First-principles data

Q: What does HISS give for the neutral Sn self-interstitial in TiSnTaS6 [Cm, no. 8] (27-atom cell)?
A: The N(E) within ~0.4 eV of EF is 0.299 states/eV per atom.

Q: What does HSE12s give for the (100) facet of WCo2Ni [I-4m2, no. 119] (3.5 Å film)?
A: The calculated band gap is 0.00 eV.

Q: What does DFT (r2SCAN) give for the (11-20) facet of CoPt2Ni4 [R3m, no. 160] (5.2 Å film)?
A: The mean NN distance is 2.427 Å, the slab thickness between the outermost nuclei is 4.090 Å and the minimum atomic pair distance r_min is 2.342 Å.

Task: estimate the WC result for the (11-20) facet of Sn3Ge4C [P3m1, no. 156] (8.1 Å film) (remark: doubtful: it includes the strain energy of another functional's geometry).
Answer: surface energy 0.65 J/m^2

Task: estimate the DFT (r2SCAN) result for the (100) facet of AuAg4In [Cmmm, no. 65] (6.1 Å film).
Answer: calculated band gap 0.00 eV

Task: estimate the vdW-DF3-opt1 result for the (11-20) facet of CsZnAs [P-6m2, no. 187] (8.4 Å film) (remark: doubtful: it includes the strain energy of another functional's geometry).
Answer: surface energy 0.42 J/m^2

Q: What does PET-OMat-S (machine-learned potential) give for a neutral interstitial C atom in Yb5Sn3 [I4/mcm, no. 140] (32-atom cell, Sn-rich) (remark: doubtful: it relaxed to a cell whose proportions differ from the given one's by over 8%)?
A: The formation energy is -0.24 eV.

Q: What does DFT-PBEsol give for Ga at the Sn position in Sn6SiO8 [I-4m2, no. 119] (1 in 12) (remark: doubtful: the moment doesn't fit the electron count, so bands are partly filled on this k-mesh)?
A: The net magnetic moment of the simulation cell (spin only) is 0.889 Bohr magnetons and the highest spin magnetic moment among all atomic sites is 0.118 Bohr magnetons.

Task: estimate the DFT (r2SCAN) result for Na4MoN2SO [P1, no. 1].
Answer: enthalpy of formation -1.08 eV per atom

Q: What does hybrid DFT (HSE06) give for La3Rh2CuIn3 [P-62m] (remark: doubtful: it includes the strain energy of another functional's geometry)?
A: The enthalpy of formation is -0.76 eV per atom.

Task: estimate the TASK result for Ba at the Rb position in Rb2MnBr4 [I4/mmm, no. 139] (1 in 8) (remark: doubtful).
Answer: net magnetic moment of the simulation cell (spin only) 0.000 Bohr magnetons and highest spin magnetic moment among all atomic sites 4.493 Bohr magnetons

Task: estimate the MVS result for Hf at the Fe position in FePt3 [P4/mmm, no. 123] (1 in 8).
Answer: N(E) within ~0.4 eV of EF 0.649 states/eV per atom, spin polarization near EF -10.40 %, net magnetic moment of the simulation cell (spin only) 9.04 Bohr magnetons and highest spin magnetic moment among all atomic sites 3.603 Bohr magnetons